Computed values

With r2SCAN, we obtain for SrZnOS in Pca21 a conduction-band effective mass of 0.33 m_e.